r²SCAN on HSE06 geometries predicts that the Va$_\text{Si}$–F$_\text{O}$ center in low quartz (SiO$_{2}$) (charge -2, spin 1/2, about C1 symmetry, nucleus: O with 1 Si at 1.58 Å, 2.29 Å from the atom with the most spin) (remark: HSE06, which gave the structure, may spread the hole too far) has a ¹⁷O quadrupole coupling constant of -5.87 MHz and a Voronoi atomic spin population ρ of 0.337 electrons.
r²SCAN on HSE06 geometries predicts that a Cu$_\text{Al}$ center in alpha-Al$_{2}$O$_{3}$ [No. 167] (charge +1, spin 1/2, about C1 symmetry, nucleus: O with 1 Cu at 1.89 Å and 3 Al at 1.90 to 2.03 Å, 1.89 Å from the atom with the most spin) has a ¹⁷O quadrupole coupling constant of -7.46 MHz and a Voronoi atomic spin population ρ of -0.026 electrons.
HSE06 hybrid DFT gives the O$_\text{i}$–O$_\text{i}$ center in ordered Hf$_{0.5}$Zr$_{0.5}$O$_{2}$ [No. 7] (polar orthorhombic phase, Hf and Zr in alternate (001) planes, charge +1, spin 1/2, about C1 symmetry, nucleus: O with 1 O at 1.32 Å, 1 Zr at 2.18 Å and 1 Hf at 2.19 Å, part of the defect and with the most spin) (remark: this charge is never the stable one; the sign means little, as η is near 1) a ¹⁷O quadrupole coupling constant of 13.1 MHz and an asymmetry of the EFG tensor of 0.96.
r²SCAN on HSE06 geometries predicts that an O$_\text{i}$ center in HfO$_{2}$ [No. 29] (charge +1, spin 1/2, about C1 symmetry, nucleus: O with 4 Hf at 2.13 to 2.30 Å, 2.54 Å from the atom with the most spin) (remark: this charge is never the stable one; the electron may be partly the host's own) has a ¹⁷O quadrupole coupling constant of -1.24 MHz and a Voronoi atomic spin population ρ of 0.018 electrons.
r²SCAN on HSE06 geometries predicts that Fe on Ga's site in InGaZnO4 [P2/m] (Ga and Zn ordered in rows, charge 0, spin 5/2, about Cs symmetry, nucleus: O with 1 Ga at 1.88 Å, 1 Fe at 1.92 Å and 1 Zn at 1.99 Å, 1.92 Å from the atom with the most spin, mean of 2 alike) has a ¹⁷O quadrupole coupling constant of 4.05 MHz and a Voronoi atomic spin population ρ of 0.163 electrons.
r²SCAN on HSE06 geometries predicts that a Va$_\text{Sr}$ center in antiferrodistortive SrTiO$_{3}$ (charge -1, spin 1/2, about C1 symmetry, nucleus: O with 2 Ti at 1.89 to 2.06 Å and 2 Sr at 2.64 to 2.74 Å, 2.71 Å from the atom with the most spin, mean of 2 alike) (remark: this charge is never the stable one; some of the distortion may be the host's own) has a ¹⁷O quadrupole coupling constant of -1.23 MHz and a Voronoi atomic spin population ρ of 0.053 electrons.
r²SCAN on HSE06 geometries predicts that a Cu$_\text{Ti}$ center in anatase TiO$_{2}$ (charge +1, spin 2, about Cs symmetry, nucleus: O with 2 Ti at 1.91 to 1.93 Å and 1 Cu at 1.94 Å, 1.94 Å from the atom with the most spin) (remark: a lower, rearranged state exists) has a ¹⁷O quadrupole coupling constant of -3.82 MHz and a Voronoi atomic spin population ρ of 0.132 electrons.
r²SCAN on HSE06 geometries predicts that the Va$_\text{O}$–Va$_\text{O}$ center in wurtzite ZnO (charge +1, spin 1/2, about C1 symmetry, nucleus: O with 4 Zn at 1.93 to 2.00 Å, 3.8 Å from the atom with the most spin) (remark: this charge is never the stable one) has a ¹⁷O quadrupole coupling constant of -0.87 MHz and a Voronoi atomic spin population ρ of 0.025 electrons.